Computed values

1. SbAs3Se6 [No. 11], uniaxially strained by -1.6% along [100]: PET-OMAD-S+D3(BJ) (machine-learned potential) mean atomic volume 22.6 Å^3/atom
2. Co2NiIn3 [No. 139], I4/mmm atomic arrangement with 56% mixed pairs: MACE-MPA-0 (machine-learned potential) mean atomic volume 15.4 Å^3/atom
3. La4Bi3Te [No. 65]: PET-OMAD-S (machine-learned potential) mean atomic volume 35.2 Å^3/atom
4. Cd5ZnSSe5 [No. 156]: SevenNet-0 (machine-learned potential) mean atomic volume 28.3 Å^3/atom